Computed values

strontium cadmium fluoride SrCdF4 [R-3m], (11-20) surface plane, slab thickness = 7.9 Å by MACE-MPA-0 (machine-learned potential) → surface energy 0.53 J/m²
MgZnSi2O6 [I222] by DFT (LDA) → hole mass (harmonic mean over directions) 2.574 m_e
barium cadmium phosphide BaCd2P2 [P-3m1], (11-20) surface plane, slab thickness = 4.5 Å by DFT (PBE) → electron affinity 2.92 eV
zirconium cobalt germanide Zr4Co7Ge6 [Im-3m], Ta incorporated on the Zr sublattice (Ta_Zr), 1/8 substitution by SCAN → density of states within about 0.4 eV of the Fermi level 0.512 states/eV per atom
C3Si [R3m], (11-20) surface plane, slab thickness = 5.7 Å by DFT (PBE) → theoretical smallest direct gap 0.542 eV
Ti3NiSi4 [Pm], Ge substituting for Si (10-fold site), 25% Ge by DFT (PBEsol) → lattice constant a 5.019 Å, lattice constant b 4.030 Å, lattice constant c 5.736 Å, mean distance from the doped site to its 10 nearest neighbours 2.614 Å, change in volume per atom 1.760 %
WMoAgAl5 intermetallic [P4/mmm] by DFT (LDA) → lattice constant a 3.813 Å, lattice constant c 8.219 Å
indium gallium phosphide In2GaP3 [P3m1], neutral P-site vacancy (V_P) (next to 1 Ga and 3 In), supercell of 24 atoms by DFT (PBEsol) (remark: doubtful) → net spin moment of the cell 0.443 μB, largest spin moment on one atom 0.045 μB
ordered Cd0.5Hg0.5Te [P-4m2] by DFT (PBE) (remark: doubtful: it includes the strain energy of another functional's geometry) → energy of mixing from HgTe and CdTe in the F-43m structure 4.534 meV/atom
Ga2AlAs2Sb [Imm2], (100) surface plane, slab thickness = 8.4 Å by HSE06@PBE → electron affinity 3.81 eV
ordered In0.5Al0.5N [R3m], (11-20) surface plane, slab thickness = 5.0 Å by HSE06@PBE → theoretical band gap 1.43 eV [experiment: In0.5Al0.5N (alloy, wurtzite, P63mc): optical gap 2.56 eV (film, sputtered on sapphire, degenerate n-type 10^20-10^21 cm-3, Burstein-Moss shifted)]
LiAg2 [P-3m1] by DFT (PBE) → density of states within about 0.4 eV of the Fermi level 0.278 states/eV per atom